Ca5Sb4 [Cmce, No. 64] by r2SCAN+rVV10 -> Sb–Sb nearest-neighbor distance 2.87 angstrom, NN Ca–Sb separation 3.15 angstrom
MgAg9In2 [P4/mmm, No. 123] by DFT-r2SCAN -> Ag 4d PDOS per atom integrated over occupied states 9.8, barycentre of the filled part of the Ag 4d band referenced to the Fermi energy -5.11 eV, In 5s PDOS per atom integrated over occupied states 1.4, barycentre of the filled part of the In 5s band referenced to the Fermi energy -5.93 eV, In 5p PDOS per atom integrated over occupied states 2.6, barycentre of the filled part of the In 5p band referenced to the Fermi energy -3.32 eV
CsLiHgF4 [P2_1/m, No. 11] by DFT-HSE06 -> computed band gap 4.5 eV
IrZn [C2/m, No. 12] by DFT-r2SCAN -> C11 333 GPa, C12 140 GPa, C13 162 GPa, C22 388 GPa, C23 148 GPa, C33 319 GPa